An In atom (bonded to 5 O; to 6 O without the defect; 2.35 Å from the defect) at an O vacancy (charge +2; the missing O was bonded to 4 In; nearest metals In at 2.3 Å, In at 2.3 Å, In at 2.3 Å, In at 2.5 Å and In at 3.3 Å) in amorphous In-Zn-O with In:Zn = 1:1 was studied in r2SCAN (remark: not checked against measurements; a learned potential made the glass; the structure isn't a minimum in HSE06; includes a lasting rearrangement of the glass; without the cell's charged background, about 0.2 eV higher per unit of positive charge; with the core hole its sign may differ), where its In 1s binding energy shift without final-state effects, relative to the In average in the defect-free film equals 0.23 eV and its ΔE<sub>B</sub>(In 1s, initial state) with respect to the same site in the defect-free cell equals 0.21 eV. The etch step (*O)3Si(OH) + HF(g) → (*O)3SiF + H2O(g) (HF replacing OH) on amorphous SiO<sub>2</sub> with a surface concentration of 1.4 free –OH sites/nm² (surface Si with pre-reaction bonds to O of 1.62, 1.64, 1.64 and 1.66 Å, of which the 1.62 Å one breaks, lateral cell area 1.45 nm²) was studied in r2SCAN+rVV10 (remark: this method missed its lab check on barriers; one patch of a glass that a learned potential made; one site of one small amorphous model; other bonds change too; the surface is metastable, as it has a lower form), where its activation barrier relative to the adsorbed reactants equals 1.01 eV, its energy of the transition state with respect to the infinitely separated reactants equals 0.56 eV and its reverse activation energy relative to the adsorbed products equals 1.34 eV. the electron-induced loss of a singly charged chlorine cation from gas-phase WH<sub>2</sub>Cl<sub>2</sub> leaving neutral WH<sub>2</sub>Cl and 2 free electrons was studied in CCSD(T)//ωB97X-D3(BJ) (remark: not checked against measurements), where its thermochemical onset at 0 K equals 17.31 eV. Within rev-vdW-DF2//r2SCAN+rVV10, the reaction N-SiH2I* + NH2 → N-SiHI* + NH3 (hydrogen abstraction by a radical; following N-H* + SiH2I2 → N-SiH2I* + HI; the grafted Si is bonded to one NH of the surface) on β-Si<sub>3</sub>N<sub>4</sub>(0001) terminated with 6.0 NH<sub>2</sub> and 6.0 NH groups per nm² (computational cell spanning 1.50 nm^2) (remark: not checked against measurements) is found to have a reaction energy from separated reactants to separated products of -1.09 eV, a reaction energy ΔE<sub>r</sub> before product desorption, referenced to the separated reactants of -1.38 eV and a desorption energy of the gas-phase product of 0.29 eV. Within PBEsol (partly with r2SCAN force constants) + T-matrix and Boltzmann transport, Ba on Ga's site in wurtzite GaN (space group P63mc) (charge -1, no free-carrier scattering, 1e20 defects/cm³, averaged over directions) (remark: the same calculation in r2SCAN missed its lab check on dopants that give free carriers; the defect's scattering is probably a little low; from a small supercell, whose images affect the defect strongly) is found to have a phonon thermal conductivity at 300 K with mean free paths limited to 20 nm by boundary scattering of 15.0 W m-1 K-1, a phonon thermal conductivity at 300 K with mean free paths limited to 100 nm by boundary scattering of 30.5 W m-1 K-1 and a phonon thermal conductivity at 300 K with mean free paths limited to 1000 nm by boundary scattering of 48.1 W m-1 K-1. the second intermediate in the aqueous cleavage of the Si-O bond of Si(OH)2-O in the ring Si(OH)2O(SiH2O)3 (a cluster model of SiO2) by water (helped by H3PO4) (3 further explicit waters, etchant at 1 mol/L, associative path; at this point: adduct) was studied in ωB97M-V/SMD//B3LYP-D4, where its Si-O Wiberg bond order (bond to the leaving group) equals 0.32, its q<sub>IAO</sub>(central Si) equals 1.88 e and its partial charge on the leaving oxygen from intrinsic atomic orbital analysis equals -0.85 e. The reaction Al* + 3 F* + Sn(acac)2(g) → Al vacancy + AlF2(acac)(g) + SnF(acac)(g) at a top Al atom (originally bonded to 5 F) on alpha-AlF<sub>3</sub>(11-20) (in-plane supercell area: 1.39 nm2) was studied in HSE06-D3(BJ)//r2SCAN+rVV10 (remark: r2SCAN+rVV10 missed its lab check on which materials etch), where its overall ΔE per removed atom equals 2.49 eV. Within r2SCAN-D4/SMD//B3LYP-D4, the aqueous Si(OH)<sub>3</sub>-CH<sub>2</sub>SiH<sub>3</sub> + H<sub>3</sub>O⁺ acid hydrolysis reaction (Si–C cleavage, cluster model of SiC or SiCO) (1 further explicit water, etchant at 1 mol/L, dissociative path) (remark: this method missed its lab check; no saddle was found, so a constrained structure stands in for it; with so few waters the separated reactants lie too high, so the etchant seems too reactive) is found to have a Gibbs energy of the second transition state relative to the separated reactants (Si-C breaks, 25 °C) of 133.6 kJ/mol and a Gibbs free energy of TS3 (Si-O bond formation) relative to the separated reactants at 25 °C of 108.5 kJ mol⁻¹.